DFT results

| Compound | Method | Remark | Thermal conductivity (Allen-Feldman, 300 K) [W m⁻¹ K⁻¹] | Dth at room temperature [mm²/s] |
|---|---|---|---|---|
| an amorphous solid of 5.0% H, 53.5% N, 41.5% Si by atoms, at 2.8 g/cm³ | r2SCAN+rVV10 | a learned potential made the glass; this method failed its lab check; its conductivities tend to be low | 1.37 | 0.683 |
| non-crystalline lanthanum titanium oxide (La0.63Ti0.37O1.685) | r2SCAN+rVV10 | a learned potential made the glass; this method failed its lab check; its conductivities tend to be low | 0.773 | 0.346 |
| non-crystalline bismuth lead zirconium oxide (Bi0.5Pb0.36Zr0.14O1.39) | r2SCAN+rVV10 | a learned potential made the glass; the cells have voids; this method failed its lab check; its conductivities tend to be low | 0.405 | 0.222 |
| non-crystalline Se-Ge-As (34 at.% Ge and 29 at.% As, balance Se) | r2SCAN+rVV10 | a learned potential made the glass; this method failed its lab check; its conductivities tend to be low | 0.186 | 0.127 |
| non-crystalline tantalum titanium oxide (Ta0.57Ti0.43O2.285) | r2SCAN+rVV10 | a learned potential made the glass; this method failed its lab check; its conductivities tend to be low | 0.800 | 0.339 |
| non-crystalline tantalum hafnium silicon oxide (Ta0.57Hf0.36Si0.07O2.285) | r2SCAN+rVV10 | a learned potential made the glass; this method failed its lab check; its conductivities tend to be low | 0.684 | 0.305 |
| non-crystalline Te-Ag (21 at.% Ag, balance Te) | r2SCAN+rVV10 | a learned potential made the glass; this method failed its lab check; its conductivities tend to be low | 0.177 | 0.136 |
| non-crystalline aluminum silicon zirconium oxide (Al0.67Si0.27Zr0.06O1.665) | r2SCAN+rVV10 | a learned potential made the glass; this method failed its lab check; its conductivities tend to be low | 1.18 | 0.522 |
| non-crystalline Te-Se-As (26 at.% Se and 25 at.% As, balance Te) | r2SCAN+rVV10 | a learned potential made the glass; this method failed its lab check; its conductivities tend to be low | 0.133 | 0.109 |
| non-crystalline Si0.87N0.13:H (23 at.% H, density 2.330 g/cm³) | r2SCAN+rVV10 | a learned potential made the glass; this method failed its lab check; its conductivities tend to be low | 0.636 | 0.344 |
| non-crystalline tantalum zirconium hafnium silicon oxide (Ta0.32Zr0.31Hf0.25Si0.12O2.16) | r2SCAN+rVV10 | a learned potential made the glass; this method failed its lab check; its conductivities tend to be low | 0.726 | 0.320 |
| amorphous Ge20Ag19Te61 | r2SCAN+rVV10 | a learned potential made the glass; this method failed its lab check; its conductivities tend to be low | 0.162 | 0.120 |